DFT results

Cs2InBiI6 (space group R3) | r2SCAN meta-GGA | directionally averaged hole effective mass (harmonic mean): 0.062 m₀
Ti3V3C4 (space group P3m1) | PET-OMat-S (machine-learned potential) | E_f: -0.55 eV per atom
VPt2S6 (space group P-3m1) | r²SCAN+rVV10 | net magnetization: 0.12 μB/atom
silver nickel oxide (space group C2/c) | AM05 (remark: doubtful: it includes the strain energy of another functional's geometry) | E_f: -0.55 eV per atom
Mn4FeRu3Ni4Ga4 (space group P-43m) | CHGNet 0.3.0 (machine-learned potential) | V/N: 12.7 Å3/atom
Zr3TaSb2As2 (space group P-6m2) | r2SCAN meta-GGA | DOS near EF (about ±0.4 eV): 0.392 states/eV per atom
iron monostannide (space group C2/m), ISPIN = 1 | DFT (PBEsol) | DOS near EF (about ±0.4 eV): 1.509 states/eV per atom | energy relative to the ferromagnetically initialized state: 216.4 meV per Fe atom
cerium orthoniobate (space group C2/c) | r2SCAN meta-GGA | net magnetization: 0.17 μB/atom
Sc3Ga (space group I4/mmm) | r2SCAN meta-GGA | V/N: 21.2 Å3/atom
ordered Cd0.2Zn0.8Se0.8Te0.2 (space group R3m) | HSE06 hybrid DFT | V/N: 25.3 Å3/atom
CsCuF4 (space group P4/mmm) | SevenNet-0 (machine-learned potential) | elastic stiffness constant C44: 14.51 GPa | isotropic Poisson ratio (VRH): 0.295 | aggregate compressional wave velocity VP: 4.019 km s⁻¹ | polycrystalline transverse sound velocity: 2.167 km s⁻¹ | ΘD (elastic): 283.3 K
Mn2Ga3 (space group P-3m1) | DFT-LDA | net magnetization: 0.55 μB/atom
ZnHfO3 (space group Amm2) | SevenNet-0 (machine-learned potential) | E_f: -2.42 eV per atom
WMo2S6, atomically thin sheet | DFT (PBEsol) | E_vac − E_VBM: 5.89 eV
ZrAu2Al (space group P63/mmc) | HSE06 hybrid DFT | DOS near EF (about ±0.2 eV): 0.352 states/eV per atom
YScO3 (space group Pnma), -2% uniaxial strain along [001] | r2SCAN meta-GGA | energy at which optical absorption first reaches 10 per micrometre: 5.447 eV | reflectivity at 589 nm: 12.91 % | n(589 nm): 2.122 | imaginary refractive index (589 nm): 0.000 | n(193 nm): 2.854 | imaginary refractive index (193 nm): 0.988
ordered K2CuAs0.5Sb0.5 (space group Amm2), -2% strain applied along the [100] axis | r2SCAN meta-GGA | directionally averaged hole effective mass (harmonic mean): 1.705 m₀
Mg2RuH6 (space group Fm-3m), at 3 GPa | DFT (PBEsol) | calculated energy gap: 3.01 eV
NaScAs2O7 (space group C2) | PBE0-1/3 | calculated lowest direct bandgap: 7.469 eV
ordered SnPbS0.5Se1.5 (space group P3m1), at 3 GPa | DFT (PBEsol) | electron band mass: 0.16 m₀
C24H15F6O8NS8 (space group P-1) | r²SCAN+D3(BJ) | calculated lowest direct bandgap: 0.418 eV
NiZrO3 (space group R-3) | DFT (PBEsol) | E_f: -2.23 eV per atom
VSb2S6 (space group R3) | HSE06+D3(BJ) (remark: doubtful: it includes the strain energy of another functional's geometry) | E_f: -0.35 eV per atom
o-hafnium dioxide (space group Pca21) | HSE06 hybrid DFT | calculated energy gap: 6.08 eV; vs experiment: HfO2 (monoclinic, P21/c): band gap 5.7 eV
MgHf2Ni9 (space group P4/mmm), (001) biaxial strain, ε = +0.8% | PET-OMat-S (machine-learned potential) | V/N: 12.6 Å3/atom
HfSb (space group Cmcm) | r2SCAN meta-GGA | E_f: -0.62 eV per atom
Ag3NbS3Se (space group R3m) | DD-PBE0 | calculated energy gap: 2.88 eV
CH4N2Se (space group Pmc21), at 2 GPa | HSE06+D3 (remark: doubtful: two programs disagree under rVV10) | b lattice parameter: 5.652 Å | unit-cell edge length c: 6.969 Å
TaTi2S2Se4 (space group Cm) | PBEsol+SOC | DOS near EF (about ±0.2 eV): 0.454 states/eV per atom
Zr2WRu3Si3 (space group Amm2), (001) biaxial strain, ε = +3% | r2SCAN meta-GGA | V/N: 15.7 Å3/atom
α-nickel monosulfide (space group P63/mmc), (0001) biaxial strain, ε = -0.75% | r2SCAN meta-GGA (remark: doubtful) | Fermi velocity averaged over the Fermi surface: 3.485 10⁵ m/s
CoPtAgAl3 (space group I4/mmm) | PET-OMat-S (machine-learned potential) | elastic stiffness constant C44: 53.30 GPa | isotropic Poisson ratio (VRH): 0.370 | aggregate compressional wave velocity VP: 4.510 km s⁻¹ | polycrystalline transverse sound velocity: 2.046 km s⁻¹ | ΘD (elastic): 282.0 K